First-principles data

We ran r²SCAN+rVV10 shifted to the HSE06 gap on monoclinic K3PrHo2Te6 in C2/m (remark: 4f levels left out) and found that its calculated offset of the absorption onset above the band gap is 0.89 eV, its direct-transition absorption onset at α = 10 × 10⁴ cm⁻¹ is 2.90 eV, its direct-transition absorption coefficient α(589 nm) is 0.00 per μm and its limiting efficiency of a 0.5-micrometre-thick solar cell based on the direct absorption spectrum is 4.9 %.
When monoclinic CaPbSn2S4 in P2/m is calculated with r²SCAN+rVV10 shifted to the HSE06 gap, the calculated offset of the absorption onset above the band gap is 0.22 eV, the direct-transition absorption onset at α = 10 × 10⁴ cm⁻¹ is 1.71 eV, the direct-transition absorption coefficient α(589 nm) is 23 per μm and the limiting efficiency of a 0.5-micrometre-thick solar cell based on the direct absorption spectrum is 7.1 %.
We ran r²SCAN+U shifted to the HSE06 gap on orthorhombic Ra2GdCu2CoO7 in Pmmm and found that its calculated offset of the absorption onset above the band gap is 0.59 eV, its direct-transition absorption onset at α = 10 × 10⁴ cm⁻¹ is 2.43 eV, its direct-transition absorption coefficient α(589 nm) is 0.11 per μm and its limiting efficiency of a 0.5-micrometre-thick solar cell based on the direct absorption spectrum is 13.1 %.
We ran r²SCAN shifted to the HSE06 gap on monoclinic Re3S4Cl in P2_1/c and found that its calculated offset of the absorption onset above the band gap is 0.09 eV, its direct-transition absorption onset at α = 10 × 10⁴ cm⁻¹ is 3.05 eV, its direct-transition absorption coefficient α(589 nm) is 0.00 per μm and its limiting efficiency of a 0.5-micrometre-thick solar cell based on the direct absorption spectrum is 10.1 %.
When monoclinic BaYb(CN2)Cl2 in Cm is calculated with r²SCAN shifted to the HSE06 gap + SOC, the calculated offset of the absorption onset above the band gap is 0.09 eV, the direct-transition absorption onset at α = 10 × 10⁴ cm⁻¹ is 2.71 eV, the direct-transition absorption coefficient α(589 nm) is 0.00 per μm and the limiting efficiency of a 0.5-micrometre-thick solar cell based on the direct absorption spectrum is 13.0 %.
When CuMoSbO6 in P42nm is calculated with r²SCAN+U shifted to the HSE06 gap, the calculated offset of the absorption onset above the band gap is 0.06 eV, the direct-transition absorption onset at α = 10 × 10⁴ cm⁻¹ is 2.30 eV, the direct-transition absorption coefficient α(589 nm) is 0.00 per μm and the limiting efficiency of a 0.5-micrometre-thick solar cell based on the direct absorption spectrum is 16.5 %.
When tetragonal Rb2GeBr2Cl4 in I4/mmm is calculated with r²SCAN+rVV10 shifted to the HSE06 gap, the calculated offset of the absorption onset above the band gap is 0.60 eV, the direct-transition absorption onset at α = 10 × 10⁴ cm⁻¹ is 3.96 eV, the direct-transition absorption coefficient α(589 nm) is 0.00 per μm and the limiting efficiency of a 0.5-micrometre-thick solar cell based on the direct absorption spectrum is 3.0 %.
We ran r²SCAN+rVV10 shifted to the HSE06 gap on orthorhombic Sr3ScAs3 in Pnma and found that its calculated offset of the absorption onset above the band gap is 0.18 eV, its direct-transition absorption onset at α = 10 × 10⁴ cm⁻¹ is 2.25 eV, its direct-transition absorption coefficient α(589 nm) is 3.3 per μm and its limiting efficiency of a 0.5-micrometre-thick solar cell based on the direct absorption spectrum is 19.9 %.
When monoclinic CeGdCl3 in C2/m is calculated with r²SCAN+U shifted to the HSE06 gap, the calculated offset of the absorption onset above the band gap is 0.07 eV, the direct-transition absorption onset at α = 10 × 10⁴ cm⁻¹ is 1.28 eV, the direct-transition absorption coefficient α(589 nm) is 23 per μm and the limiting efficiency of a 0.5-micrometre-thick solar cell based on the direct absorption spectrum is 29.8 %.
When orthorhombic Ag2CdGeS4 in Pna2_1 is calculated with r²SCAN shifted to the HSE06 gap, the calculated offset of the absorption onset above the band gap is 0.05 eV, the direct-transition absorption onset at α = 10 × 10⁴ cm⁻¹ is 3.16 eV, the direct-transition absorption coefficient α(589 nm) is 1.7 per μm and the limiting efficiency of a 0.5-micrometre-thick solar cell based on the direct absorption spectrum is 20.9 %.
We ran r²SCAN shifted to the HSE06 gap on trigonal CdGeIrO6 in P-31c and found that its calculated offset of the absorption onset above the band gap is 0.10 eV, its direct-transition absorption onset at α = 10 × 10⁴ cm⁻¹ is 2.02 eV, its direct-transition absorption coefficient α(589 nm) is 19 per μm and its limiting efficiency of a 0.5-micrometre-thick solar cell based on the direct absorption spectrum is 26.3 %.
When monoclinic K2BaThSe4 in P2/m is calculated with r²SCAN+rVV10 shifted to the HSE06 gap, the calculated offset of the absorption onset above the band gap is 0.68 eV, the direct-transition absorption onset at α = 10 × 10⁴ cm⁻¹ is 3.56 eV, the direct-transition absorption coefficient α(589 nm) is 0.00 per μm and the limiting efficiency of a 0.5-micrometre-thick solar cell based on the direct absorption spectrum is 3.0 %.
We ran r²SCAN+rVV10 shifted to the HSE06 gap on rhombohedral Na2Li2SrBi2 in R-3m and found that its calculated offset of the absorption onset above the band gap is 0.21 eV, its direct-transition absorption onset at α = 10 × 10⁴ cm⁻¹ is 2.12 eV, its direct-transition absorption coefficient α(589 nm) is 9.4 per μm and its limiting efficiency of a 0.5-micrometre-thick solar cell based on the direct absorption spectrum is 24.6 %.
We ran r²SCAN+rVV10 shifted to the HSE06 gap on orthorhombic bismuth tetrathiophosphate in Ibca and found that its calculated offset of the absorption onset above the band gap is 0.16 eV, its direct-transition absorption onset at α = 10 × 10⁴ cm⁻¹ is 3.02 eV, its direct-transition absorption coefficient α(589 nm) is 0.00 per μm and its limiting efficiency of a 0.5-micrometre-thick solar cell based on the direct absorption spectrum is 13.1 %.
We ran r²SCAN shifted to the HSE06 gap on monoclinic Na3ErSc2Se6 in C2/m (remark: 4f levels left out) and found that its calculated offset of the absorption onset above the band gap is 0.75 eV, its direct-transition absorption onset at α = 10 × 10⁴ cm⁻¹ is 3.21 eV, its direct-transition absorption coefficient α(589 nm) is 0.00 per μm and its limiting efficiency of a 0.5-micrometre-thick solar cell based on the direct absorption spectrum is 2.5 %.
We ran r²SCAN+rVV10 shifted to the HSE06 gap on 2H-moly disulfide and found that its calculated offset of the absorption onset above the band gap is 0.61 eV, its direct-transition absorption onset at α = 10 × 10⁴ cm⁻¹ is 2.20 eV, its direct-transition absorption coefficient α(589 nm) is 3.0 per μm and its limiting efficiency of a 0.5-micrometre-thick solar cell based on the direct absorption spectrum is 13.5 %.